Calculated properties

[GGA-PBEsol] GdCdGa intermetallic (#157): unit cell dimension a = 7.199 Å, lattice constant c = 4.360 Å
[LDA] TaSe₂H (#160), 2D sheet, 3 layers: calculated E_gap = 1.57 eV
[HSE] BaSb₂P (#12), neutral Sb_{P}, 32-atom cell, from the pure elements (remark: doubtful: it includes the strain energy of another functional's geometry): formation energy = 0.05 eV
[r²SCAN+D3(BJ)] Ba₆S₅Te (#12), neutral Hᵢ, 36-atom cell: total spin magnetic moment of the cell = 1 μB, maximum spin magnetic moment on a single atom = 0.297 μB
[HSE] Ge₂O₃, Se_{O} in a sheet, 1 in 18 (remark: doubtful: it includes the strain energy of another functional's geometry): energy of substitution = 3.42 eV
[GGA-PBEsol] LiTaNb2O8 (P-1): polycrystalline transverse sound velocity = 3.158 km s⁻¹, Debye temperature derived from elastic moduli = 464.6 K
[HSE] sodium trithiophosphate (Na₃POS₃) (#36), Se_{O}, 1 in 4: unit cell dimension a = 9.762 Å, b lattice parameter = 11.69 Å, lattice constant c = 6.143 Å, average nearest-neighbor distance at the doped site = 2.163 Å, relative variation of the volume per atom = 6.433 %
[r²SCAN] SrPd2Bi2 (P-1), neutral Pd interstitial, 30-atom cell: density of states within about 0.4 eV of the Fermi energy = 0.439 states/eV per atom
[MACE-MPA-0+D3(BJ) (machine-learned potential)] La₂PbCl₂ (lanthanum lead chloride) (#164), neutral Clᵢ, 30-atom cell, from the pure elements: formation energy = -2.54 eV
[GGA-PBEsol] (112̄0) ordered Mg₀.₄Cd₀.₆Se₀.₂Te₀.₈ surface (#160), 4.5 Å film: ionization energy = 5.67 eV
[GGA-PBEsol] Ca₂Cu₃AlGe₄ (calcium copper aluminum germanide) (#115): formation energy from the elements = -0.42 eV atom⁻¹
[r²SCAN+D3(BJ)-ATM] SrCaAg2 (P4/mmm), (110) surface, 5.3 Å film: density of states within about 0.2 eV of the Fermi energy = 0.813 states/eV per atom
[r²SCAN] HfTaB4 (P6/mmm), (11-20) surface, 4.7 Å film: average nearest-neighbor distance = 2.000 Å, distance between the top and bottom atomic planes of the slab = 3.280 Å, shortest interatomic distance d_min = 1.765 Å
[r²SCAN+SOC] epsilon-FeSi-type nickel monosilicide, vanadium on the Si site, 1 in 16: density of states within about 0.4 eV of the Fermi energy = 0.427 states/eV per atom
[HISS] SiS (Cmc21): calculated E_gap = 1.08 eV
[OFR2] Ba₃Ru₂BiO₉ (barium ruthenium bismuth oxide) (#164), N_{O} (next to 1 Ru), 1 in 18 (remark: doubtful: it includes the strain energy of another functional's geometry): energy of substitution = 3.35 eV